Al4Cu2Fe (I4/mmm) by DFT-PBEsol => bulk modulus K 130 GPa
TlFeBr3 (Pnma), (010) surface, 3.8 Å film by HISS => EA 2.85 eV
Ga3Ag3Ca(010) surface (P21/m), slab thickness = 8.7 Å by r2SCAN+D4 => specific surface energy 0.96 J/m²
Ca4Sr3(001) surface (I4/mmm), slab thickness = 15.1 Å by DFT-r2SCAN => specific surface energy 0.38 J/m²
Zr2Cu2Si2AsP (P4mm), neutral Cu interstitial, 32-atom cell by HISS => N(E) within ~0.4 eV of EF 0.164 states/eV per atom
YScS3 (Cmcm) by DFT (LDA) => formation enthalpy -2.22 eV per atom
NbTe2 (P63/mmc), free-standing 2D crystal, 1L by PBEsol+DMFT => maximum dynamically screened moment of a d shell in the paramagnetic state 0.305 μB, max. d-shell μ_inst 1.778 μB, mass enhancement factor 1.199
ZnNaRbS2 (C2/c), Ag on the Zn site (AgZn), 1-in-6 replacement by DFT-HSE06 => a-axis lattice constant 8.166 Å, b lattice parameter 11.80 Å, length of lattice vector c 6.605 Å, mean distance between the dopant and its 4 nearest neighbours 2.528 Å, volume change per atom 1.255 %